Simulation summary

reaction Ir(C2H4)2(acac)(g) + 1.528 B2H6(g) → Ir(s) + 1/2 Hacac(g) + 11/6 CH3CHCH2(g) + CO(g) + 55/18 BH3(g), Hacac: acetylacetone (enol), acac: acetylacetonate; r²SCAN+rVV10//rev-vdW-DF2 (remark: this method missed its lab check, putting depositions too far uphill); electronic reaction energy: 3.56 eV; reaction free energy with each gas at 1 bar (200 °C): 0.11 eV; reaction free energy with each gas at 1 bar (300 °C): -0.52 eV; reaction free energy with each gas at 1 bar (400 °C): -1.14 eV
gas-to-solid reaction forming one TiSi2(s) from TiF4(g) and 4 SiH2Cl2(g), with 2 SiF2(g) and 8 HCl(g) as by-products; RPBE//rev-vdW-DF2 (remark: this method missed its lab check, putting depositions too far uphill); electronic reaction energy: 8.04 eV; reaction free energy with each gas at 1 bar (200 °C): 4.75 eV; reaction free energy with each gas at 1 bar (300 °C): 4.11 eV; reaction free energy with each gas at 1 bar (400 °C): 3.46 eV